- gas-phase reaction Ti(OMe)3(OSiMe3) → Ti(OMe)3 + OSiMe3: PBE0-D3(BJ) Ti-L bond length in the reactant (L = leaving ligand, bound through O) 1.807 Å, total Wiberg-Mayer bond index to the leaving ligand 0.91, relaxed force constant of the breaking bond 362 N/m, total Bader charge of the departing ligand in the reactant complex -0.61 e, electronic dissociation energy to frozen fragments 511 kJ/mol
- PdSi (palladium monosilicide) (Pnma), [010](001) slip, between atomic planes 0.88 Å apart, axes b < a < c: PBEsol on r²SCAN geometries (remark: not checked against measurements) unstable SFE with both in-plane and out-of-plane relaxation 1211 mJ/m²
- TiAl3 (I4/mmm), W on Al's site, the lowest of the inequivalent sites, rich limits set by the pure elements or spontaneous vacancies, ignoring other compounds: optB86b-vdW on r²SCAN geometries (remark: not checked against measurements) solution energy of W under Ti-rich conditions, relative to bulk W 0.71 eV, solution energy of W under Al-rich conditions, relative to bulk W 1.24 eV
- freestanding (-101)-oriented monoclinic ZrO<sub>2</sub> (P21/c) thin film with a thickness of 8 cation layers, with 2 × (O replaced by 2 F) on each face per 35 Å² cell: r²SCAN+rVV10 (remark: not checked against measurements) avg. bond length (cation layer no. 1 from the surface, top/bottom avg.) 2.073 Å, avg. bond length (cation layer no. 2 from the surface, top/bottom avg.) 2.158 Å, avg. bond length (cation layer no. 3 from the surface, top/bottom avg.) 2.142 Å, avg. bond length (cation layer no. 4 from the surface, top/bottom avg.) 2.144 Å
- In-Ga-Zn oxide (amorphous, 5:1:6 metal atomic ratio), O atom (bonded to 4 Zn; 3.30 Å from the defect) at an O vacancy (charge +2; the missing O was bonded to 2 In and 2 Zn; nearest metals In at 2.5 Å, Zn at 2.6 Å, Zn at 2.6 Å, Zn at 2.6 Å and In at 2.7 Å): HSE06 on r²SCAN geometries (remark: such values missed their lab check; a learned potential made the glass; the sign means little, as η is near 1) ¹⁷O QCC (C_Q) -2.52 MHz
- α-PbO2-type TiO2, stress-free: PBEsol (remark: the same calculation in r2SCAN+rVV10 missed its lab check; these methods wrongly put other TiO2 phases below rutile; the α-PbO2-type cell's phonons weren't tested) relative phase energy E − E(rutile) -22.4 meV per formula unit
- O on Se's site in free-standing monolayer GaSe: HSE06 (remark: depends on the cell's size; such values missed their lab check) E(-/0) - E<sub>VBM</sub> 2.93 eV, E<sub>CBM</sub> - E(-/0) -0.08 eV, defect level ε(0/-1) with respect to the vacuum level -3.38 eV
- reaction SiN(CH3)2* + H* → HN(CH3)2* + Si* on Si-terminated hexagonal MoSi2(10-11): rev-vdW-DF2 (remark: the saddle is only one stage's, and another may be higher; DFT didn't follow the whole path) stretched N-Si bond length in the TS geometry (bond breaking) 3.04 Å, N–H distance in the transition state, forming bond 1.02 Å, imaginary frequency of the transition state (magnitude, rigid slab) 58 cm^-1, net QTAIM charge on the adsorbate in the transition state 0.11 e, ΔE<sub>ZPE</sub>‡ for the forward reaction 0.11 eV
- Pt in place of one Rh atom 4.5 Å below the stepped Rh(211) surface: BEEF-vdW on rescaled rev-vdW-DF2 geometries (remark: the same calculation in rev-vdW-DF2 missed its lab check on pure metals) E<sub>f</sub>(Pt_Rh) with respect to solid Pt and Rh -0.04 eV
- a 3-atom Co cluster on Si(111), with one H on each top Si atom, lowest form found, including any reaction with the surface: r²SCAN+rVV10 (remark: this method missed its lab check; it reacts with the surface, and a lower structure may well be missing) binding energy per atom relative to free atoms (positive = bound) 3.54 eV
- wurtzite GaN (P63mc), Al on Ga's site next to interstitial N, charge +2, spin 1/2, about C1 symmetry, nucleus: N with 1 N at 1.18 Å and 1 Al at 1.91 Å, part of the defect and with the most spin: r²SCAN on HSE06 geometries (remark: in a test radical the isotropic part was over 25% off the all-electron value) ¹⁴N Fermi contact hyperfine constant 28.5 MHz, b(¹⁴N) in A∥ = a + 2b 29.7 MHz
- fluorite-type CoSi2 (Fm-3m), Au on Co's site next to a vacancy of Co, in the lowest form on its migration path: r²SCAN (remark: not checked against measurements) relaxation volume 7.3 Å^3
- glassy SiO<sub>2</sub>, one Xe atom, at one cell's bottleneck, in a ring of 9 Si and 9 O atoms, centred 2.59 Å from the nearest atom of the undisturbed glass, closest contact Xe to O 2.93 Å, at the transition state: r²SCAN+rVV10 (remark: a learned potential made the glass) largest harmonic wavenumber of the guest species with the host immobilized 130 cm^-1, 2nd highest guest harmonic frequency in the frozen-host approximation 60 cm^-1
- bare W(110) surface, reaction [C2H5S]* + HfCl4 → Cl* + [C2H5S]HfCl3* at a full inhibitor layer of ethanethiol (bound by EtSH → C2H5S* + ½ H2; 6.1 per nm²), less one molecule per cell,, 1.48 nm² cell, gas at 10 Pa: transition-state theory on optB88-vdW//r²SCAN+rVV10 (remark: not checked against measurements; from a constrained structure, not a true saddle; the product can fall back, so it assumes a further step that takes 1 s; the separated products may be too high; the top may be a constrained point on the way into the layer; with estimated vibrations) log10 of the net turnover frequency in s⁻¹ at 150 °C, neglecting competing reactions -2.9, log10 of the net turnover frequency in s⁻¹ at 250 °C, neglecting competing reactions -4.9, log10 of the net turnover frequency in s⁻¹ at 350 °C, neglecting competing reactions -6.3
- Cl-doped SnO<sub>2</sub> (P42/mnm, 1.04% of O sites substituted, 5.7×10²⁰ cm⁻³), periodic array of neutral dopants, at the undoped r2SCAN lattice, site symmetry mm2: r²SCAN (remark: not checked against measurements; another form is close in energy, and other methods may prefer it) c-axis strain ε<sub>c</sub> for an unconstrained cell 0.323 %, lattice strain perpendicular to the c axis upon cell relaxation 0.385 %, relative change in lattice parameter per unit dopant concentration 6.34 Å^3, calculated energy gap change attributable purely to doping-induced lattice strain -0.125 eV
- amorphous SiO<sub>2</sub> containing one OH for every six silicon atoms (simulated as Si<sub>36</sub>O<sub>75</sub>H<sub>6</sub>), one He atom, at one cell's bottleneck, in a ring of 7 Si and 7 O atoms, centred 1.98 Å from the nearest atom of the undisturbed glass, closest contact He to H 2.07 Å: r²SCAN+rVV10 (remark: not checked against measurements; the glass is a bond-switching model) bottleneck energy of the easiest permeation path through the glass, relative to the permeant in vacuum 0.28 eV, migration barrier from the lowest-energy site to the highest saddle point on the most favorable path through the glass 0.32 eV, change in the permeation barrier due to zero-point motion 0.05 eV
- bare Co(0001), O atom (bonded to 3 Co of the surface) of adsorbed atomic O, coverage 1.19 per nm²: PBEsol ΔSCF on r²SCAN+rVV10 geometries O 1s BE (vs. E<sub>F</sub>, one-point calibration to experiment) 529.76 eV
- layered hexagonal AlN alloyed with Ca and Si (8.33% and 8.33% of the cation sublattice, respectively), flat layers imposed, stress-free, one quasi-random Al40Ca4Si4N48 cell: r²SCAN (remark: not checked against measurements) relative energy (wurtzite phase = 0) 254.9 meV per formula unit
- gaseous Ru(C6H4F3S)(C5H5), from the crystal with space group P-1, 2 formula units per primitive cell: rev-vdW-DF2 permanent electric dipole moment (μ) 3.92 D, lowest vibrational frequency in the harmonic approximation 23 cm^-1, mean distance between bonded ruthenium and carbon atoms 2.182 Å
- Al2O3/SiO2 on Si(001), model's 10 Si atoms bonded to two O and two Si in the Si in a stack: PBEsol on HSE06 geometries (remark: atoms' shifts narrowly missed their lab check; one small model of the interface; the frozen core made Si's shifts 12% too large in test molecules) average initial-state Si 2p core-level shift relative to the mean binding energy inside the silicon 0.95 eV, min. initial-state Si 2p CLS (vs. Si interior average) 0.64 eV, max initial-state ΔE<sub>B</sub>(Si 2p) relative to the mean E<sub>B</sub> inside the Si 1.26 eV
- freestanding single layer of puckered GeSe missing two neighboring selenium atoms from one plane: rev-vdW-DF2 (remark: the same atoms are lower as another defect; such values missed their lab check) E(0/+) - E<sub>VBM</sub> -0.18 eV, E<sub>CBM</sub> - E(0/+) 1.36 eV, defect level ε(+1/0) with respect to the vacuum level -4.89 eV
- Ru(CH<sub>2</sub>CHCHCH)(CO)<sub>3</sub>* fragmentation step giving Ru(CO)<sub>3</sub>* + CH<sub>2</sub>CHCHCH* on an Ru(0001) slab: rev-vdW-DF2 (remark: this method missed its lab check; the barrier may be far too high, as the path may not begin at the reactant's lowest pose) transition-state energy relative to the adsorbed reactant 0.56 eV
- the gas-phase reaction Ti(NMe2)4(py) → Ti(NMe2)4 + pyridine, py: pyridine: r²SCAN-D4//PBE0-D3(BJ) (remark: not checked against measurements) bond dissociation enthalpy at 298 K 28.8 kJ/mol
- Ge (germanium), substitutional Nb: DD-RSH-CAM (remark: an unsure finite-size correction; spin-orbit coupling matters here, and is left out; less sure for a partly filled d or f shell; a charge may not be stable; this method missed its lab check) E(0/+) - E<sub>VBM</sub> 0.08 eV, E<sub>CBM</sub> - E(0/+) 0.63 eV, E(-/0) - E<sub>VBM</sub> 0.37 eV, E<sub>CBM</sub> - E(-/0) 0.34 eV, E(2-/-) - E<sub>VBM</sub> 0.58 eV, E<sub>CBM</sub> - E(2-/-) 0.13 eV